DFT results

compound & symmetry & system & method & remark & substitutional energy [eV] \\
\hline
MoNi₄Pt & F4̄3m & Co_Ni, 1 of 16 replaced & PET-OMat-S (machine-learned potential) & - & 0.19 \\
IrNi & R-3m & Au substituting for Ni, 1 in 16 & PET-OMat-S (machine-learned potential) & - & 0.83 \\
InGaZnO4 & R3m & Re substituting for Zn, 1 in 4 & HSE06 & doubtful: it includes the strain energy of another functional's geometry & 5.34 \\
HgB4O7 & Pmn21 & Ga substituting for Hg, 1 in 4 & PBEsol & - & -1.27 \\
S₃Tl₂Zr & P2₁/m & Sb_Zr, 1 of 4 replaced & r2SCAN+rVV10 & - & 5.13 \\
AgCu₆In & P6̄m2 & Fe_Cu (site 1 of 2), 1 of 18 replaced & PBEsol & - & 0.89 \\
Ir₄MnV₃ & Cmmm & Co_Ir (site 2 of 2), 1 of 16 replaced & r2SCAN & doubtful & 1.00 \\
calcite-type BO₃Ti & R3̄c & Mn_Ti, 1 of 8 replaced & PBEsol & - & 2.21 \\
BiRuSc₂ & P4/mmm & Hf_Sc, 1 of 16 replaced & TM & doubtful: it includes the strain energy of another functional's geometry & 0.32 \\
S₃Ta₂ & P6₃22 & Sb_Ta (site 1 of 3), 1 of 24 replaced & r2SCAN & - & 4.35 \\
GaGeSb & P3̄m1 & As_Ge, 1 of 8 replaced & PET-OMat-S (machine-learned potential) & - & 0.26 \\
MoCr4Pt & F-43m & Mn substituting for Cr, 1 in 16 & optB88-vdW & - & -0.26 \\
InSn₃Te₄ & P4/mmm & Ga_Sn (site 1 of 2), 1 of 12 replaced & PET-OMAD-S (machine-learned potential) & - & 0.24 \\
Al₃Fe₄Ga & Pmmm & Os_Fe (next to 8 Al), 1 of 16 replaced & PET-OMat-S (machine-learned potential) & - & -0.07 \\
AlAs₄Ga₅Sb₂ & P3m1 & Bi_Sb (next to 4 Ga), 1 of 8 replaced & PBEsol & - & 0.53 \\
AsOY & Cm & F_O, 1 of 10 replaced & HSE06 & doubtful: it includes the strain energy of another functional's geometry & -0.01 \\
HgTe₃Zn₂ & Cm & Bi_Te (site 1 of 6), 1 of 18 replaced & HSE06 & doubtful: it includes the strain energy of another functional's geometry & 1.89 \\
β-NaFeO2-type GeN₂Zn & - & vanadium atom occupying a Ge lattice site, 1 of 8 replaced & HSE06 & doubtful: it includes the strain energy of another functional's geometry & -1.38 \\
LaO₆OsRb₂ & Fm3̄m & Sc_La, 1 of 4 replaced & BEEF-vdW & - & 1.12 \\
Ba2IrO4 & I4/mmm & K substituting for Ba, 1 in 10 & BEEF-vdW & doubtful: it includes the strain energy of another functional's geometry & 2.77 \\
TiPtSTe3 & P3m1 & N substituting for S, 1 in 4 & r2SCAN & doubtful: it includes the strain energy of another functional's geometry & 0.98 \\
Sr2CoZnO2Se2 & Cm & S substituting for O (next to 1 Zn), 1 in 8 & HSE06 & doubtful: it includes the strain energy of another functional's geometry & 2.14 \\
CoGe₂La₂ & C2/m & Y_La (11-fold site), 1 of 12 replaced & HSE06 & - & 0.16 \\
Nb2Ru2Au & P4/mbm & Cu substituting for Au, 1 in 6 & SevenNet-0 (machine-learned potential) & - & 0.77 \\